Calculated properties

According to DFT-r2SCAN, NbO(PO4) in P4/nmm has a negative of the reaction energy with ice of 0.00 eV per molecule.
At the DFT-r2SCAN level, rhombohedral BeTiO₃ in R3c (remark: the crystal is unstable) shows a negative of the reaction energy with ice of 0.75 eV per molecule.